CoMoPoO6 [P21212] by r2SCAN+U+rVV10 => largest local spin moment inside an integration sphere 2.61 μ_B, average spin splitting in the highest 1 eV of occupied states 0.032 eV, splitting between spin-up and spin-down bands averaged over the bottom 1 eV of empty states 0.014 eV, min E(other magnetic orders) − min E(altermagnetic orders) 0.0 meV per magnetic atom
triclinic ZrBr₂ [P1̄, triclinic] by r2SCAN+rVV10 => net magnetization 0.00 Bohr magnetons per atom
orthorhombic Cs₂ReO₃Cl₃ [Pnma, orthorhombic] by hybrid DFT (HSE06) => calculated smallest valence-to-conduction band separation at the same k-point 3.59 eV, calculated energy gap including spin-orbit interaction 3.49 eV, calculated lowest direct bandgap including spin-orbit interaction 3.49 eV
monoclinic C₅H₅CuN₃O₆ [C2/c, monoclinic] by hybrid DFT (HSE06) => calculated smallest valence-to-conduction band separation at the same k-point 3.74 eV
orthorhombic Zr₄MnN₂ [Cmcm, orthorhombic] by DFT (r2SCAN) => d ln μ/d ln V of the magnetic moment μ 1.67, bulk modulus of elasticity 149 GPa
Y3NiZn2 [Pnma] by DFT (r2SCAN) => maximum ρλ over the transport axes 39.9 ×10⁻¹⁶ Ω m²
tetragonal Sr₂PdPt₄Ga₃ [P4̄m2, tetragonal] by DFT (r2SCAN) => volume per atom 19.5 Å³/atom
tetragonal TaPd₁₂Ga₃ [P4/mmm, tetragonal] by DFT (r2SCAN) => N(EF) with SOC 0.53 per eV per atom
orthorhombic Hf₆ZrIn [Amm2, orthorhombic] by DFT (r2SCAN) => R at λ = 450 nm 49 %, R at λ = 550 nm 62 %, R at λ = 633 nm 58 %, R at λ = 650 nm 57 %
hexagonal Hg₃GaAsSCl₄ [P6₃mc, hexagonal] by r2SCAN+rVV10 => occupation n_5d per Hg atom 9.9, occupied Hg 5d band centre relative to the VBM -5.86 eV, occupation n_4s per Ga atom 0.9, occupied Ga 4s band centre relative to the VBM -8.97 eV, occupation n_4p per Ga atom 1.6, occupation n_4s per As atom 1.9
monoclinic C₈H₁₆CaO₉P₂ [C2/c, monoclinic] by hybrid DFT (HSE06) => calculated band gap 5.16 eV
orthorhombic CeNiZn₂ [Cmcm, orthorhombic] by DFT (r2SCAN) => average Bader charge of Ce 1.27 e, average Bader charge of Ni -0.73 e, average Bader charge of Zn -0.27 e